Calculated properties

- Y3Pd4As4 in Immm: r²SCAN shear modulus 48.1 GPa, Young's modulus 127 GPa, Poisson ratio 0.32, density 7.97 g/cm³, hydrostatic bulk modulus 115 GPa, universal anisotropy index 0.70
- SrSbAs in P21/m: r²SCAN+rVV10 resistivity times mean free path along worst axis 130 ×10⁻¹⁶ Ω m²
- BaAlNbO5 in C2/c: r²SCAN quadrupole coupling size (Al) 2.20 MHz, highest NQR line (Al) 0.617 MHz, field gradient Vzz (Nb) 7.74 ×10²¹ V/m², field gradient's asymmetry (Nb) 0.69, quadrupole coupling size (Nb) 59.9 MHz, highest NQR line (Nb) 9.59 MHz
- InGaSn5 in P4/mmm: r²SCAN (remark: elastically unstable) density 6.89 g/cm³